First-principles data

| Compound | Symmetry | Functional | Result |
|---|---|---|---|
| MgPtSbO₆ | P3̄1c | r²SCAN | 11 component of the elastic stiffness tensor in Voigt notation 297 GPa; 12 component of the elastic stiffness tensor in Voigt notation 134 GPa; 13 component of the elastic stiffness tensor in Voigt notation 81.3 GPa; 33 component of the elastic stiffness tensor in Voigt notation 146 GPa; 44 component of the elastic stiffness tensor in Voigt notation 61.8 GPa; 15 component of the elastic stiffness tensor in Voigt notation -14.3 GPa |
| intermetallic Ta₃Cr₈Ga | P3m1 | r²SCAN | calculated band gap including spin-orbit coupling 0.00 eV |